Calculated properties

Rh₄PtSi₂ in R3̄m
functional: LDA+SOC
density of states N(E) averaged over approximately EF ± 0.2 eV: 0.664 states/eV per atom

CdAg₂C₂O₆ in P3̄
functional: r2SCAN+rVV10
mass per unit volume: 5.318 g/cm3
mean nearest-neighbour distance: 1.564 angstrom
lattice parameter a: 5.282 angstrom
c-axis lattice parameter: 5.791 angstrom
average of the 6 shortest interatomic distances from the Cd site: 2.292 angstrom

CoRh in P3̄m1
functional: PET-OMat-S (machine-learned potential)
remark: without LO-TO splitting
highest-frequency Γ mode without LO–TO splitting: 279 cm^-1

Ag₃Mn₃VTe₈ in R3̄m
functional: HLE17
magnetic moment per atom: 0.90 μ_B/atom

La₄Tl₂O in I4/mmm
functional: DFT-PBEsol
C33: 68.49 GPa
C44: 11.10 GPa
VRH Poisson's ratio: 0.345
polycrystalline longitudinal elastic wave velocity vl: 3.253 km s⁻¹
transverse acoustic velocity vT in polycrystalline form: 1.580 km s⁻¹
θD from elastic constants: 172.6 K

VCoGe in I4mm
functional: DFT (LDA)
density of states N(E) averaged over approximately EF ± 0.2 eV: 0.710 states/eV per atom
mean carrier speed at the Fermi energy: 1.938 10⁵ m/s

Pb₂SnS₃ in Amm2, -0.5% uniaxial strain parallel to [001]
functional: DFT-HSE06
computed band gap: 1.20 eV

BaIn₂ in Imma
functional: DFT-PBEsol
θD from elastic constants: 206.2 K